Computed values

gas-phase reaction HfCpCl3 + cyclo[NHSiH2NHSiH2] → Hf(cyclo[NSiH2NHSiH2])CpCl2 + HCl, second reactant: a molecular model of a silazane ring of two Si; surface modeled: silicon nitride by ωB97X-D3(BJ) (remark: a structure keeps a stray imaginary mode) -> H-N distance (reacting bond in the second reactant) 1.00 Å, H-N Mayer bond order (reacting bond in the second reactant) 0.96
product complex of the gas-phase protolysis Nb((CH3)3CN)(N(CH3)2)3 + HCl → Nb((CH3)3CN)(N(CH3)2)2Cl + HN(CH3)2, singlet spin state by ωB97X-D3(BJ) -> H-N distance (bond that the reaction forms) 1.02 Å, H-N Mayer bond order (bond that the reaction forms) 0.94
gas-phase reaction C6H5NH2 + Si(OH)3(Si(OH)3) → SiH(OH)3 + Si(OH)3(NHC6H5), second reactant: a molecular model of an oxygen vacancy, which is an Si-Si bond; surface modeled: silica by ωB97X-D3(BJ) -> H-N distance (reacting bond in the first reactant) 1.01 Å, H-N Mayer bond order (reacting bond in the first reactant) 0.98, Si-Si distance (reacting bond in the second reactant) 2.32 Å, Si-Si Mayer bond order (reacting bond in the second reactant) 0.88, Hirshfeld charge on the Si at the reaction site in the second reactant 0.42 e
the reactant complex of the gas-phase protolysis Rh(Me-amd)(CO)2 + HI → RhI(CO)2 + HMe-amd, singlet; HMe-amd: N,N'-dimethylacetamidine, Me-amd: N,N'-dimethylacetamidinate by ωB97X-D3(BJ) -> H-N distance (bond that the reaction forms) 2.83 Å, H-N Mayer bond order (bond that the reaction forms) 0.00
transition state of the gas-phase silylation Ta(N(CH3)2)5 + SiH4 → Ta(N(CH3)2)4(SiH3) + HN(CH3)2, on the singlet potential energy surface by ωB97X-D3(BJ) -> H-N distance (forming bond) 1.40 Å, H-N Mayer bond order (forming bond) 0.29
post-reaction complex in the gas-phase reaction of NH3 with SiF(OSiH3)3 to give HF and Si(NH2)(OSiH3)3, singlet; second reactant: a molecular model of a fluoride; surface modeled: silica by ωB97X-D3(BJ) -> H-N distance (bond that the reaction breaks) 1.64 Å, H-N Mayer bond order (bond that the reaction breaks) 0.15, Si-F distance (bond that the reaction breaks) 3.16 Å, Si-F Mayer bond order (bond that the reaction breaks) 0.08, H-F distance (bond that the reaction forms) 0.97 Å, H-F Mayer bond order (bond that the reaction forms) 0.83
the transition state of the gas-phase reaction Si(CH3)3(NHSi(CH3)3) + SiH3OH → Si(CH3)3(OSiH3) + Si(CH3)3(NH2), singlet path; second reactant: a molecular model of a lone silanol, in its smallest model; surface modeled: silica by ωB97X-D3(BJ) -> H-N distance (forming bond) 1.07 Å, H-N Mayer bond order (forming bond) 0.76
the transition state of the gas-phase addition VOCl3 + NH3 → V(NH2)(OH)Cl3, singlet path by ωB97X-D3(BJ) -> H-N distance (breaking bond) 1.57 Å, H-N Mayer bond order (breaking bond) 0.19, V-N distance (forming bond) 2.03 Å, V-N Mayer bond order (forming bond) 0.91, H-O distance (forming bond) 1.08 Å, H-O Mayer bond order (forming bond) 0.64